First-principles data

Task: estimate the r²SCAN+rVV10 result for the reaction O-AlMe(OiPr)* + H2O → O-AlMe(OH)* + iPrOH (co-reactant's ligand exchange; following O-H* + AlMe2(OiPr) → O-AlMe(OiPr)* + CH4; the grafted Al is bonded to one O and one OH of the surface) on α-cristobalite SiO2(101) with 4.9 single silanols per nm² (1.63 nm² cell).
Answer: TS bond length of the new Al-O bond 1.82 Å, H-O distance at the transition state (a bond that the reaction forms, shorter of two) 1.13 Å, H-O distance at the transition state (a bond that the reaction forms, longer of two) 1.26 Å, transition-state O-H bond length, shorter of the two bonds broken 1.15 Å, interatomic O-H distance at the TS for the longer of two bonds that break 1.32 Å and saddle-point distance R(Al···O) of the bond broken in the reaction 1.87 Å